Calculated properties

| crystal | system | theory | remark | net Si gain per ALD cycle at a substrate temperature of 100 °C [atoms/nm²] | net Ti gain per ALD cycle at a substrate temperature of 100 °C [atoms/nm²] | net Si gain per ALD cycle at a substrate temperature of 200 °C [atoms/nm²] | net Ti gain per ALD cycle at a substrate temperature of 200 °C [atoms/nm²] | net Si gain per ALD cycle at a substrate temperature of 300 °C [atoms/nm²] | net Ti gain per ALD cycle at a substrate temperature of 300 °C [atoms/nm²] |
|---|---|---|---|---|---|---|---|---|---|
| thermal ALD of TiSi2 on Si-terminated C54-TiSi2(111) from TiCpCl3, then Si3H8 | doses: 10 Pa for 2 s then 100 Pa for 10 s, with 5 s purges | a mean-field microkinetic model on optB88-vdW//rev-vdW-DF2 (worse than guessing on published processes) | this model missed its lab check; the model has no sink for the precursor's carbon, so any that stays limits growth; saturation is unsure, as dense layers rebuild the surface; no growth of TiSi2, with solid SiC favoured; that may be false, as this functional puts deposition too far uphill | 0.00 | 0.00 | 0.00 | 0.00 | 0.00 | 0.00 |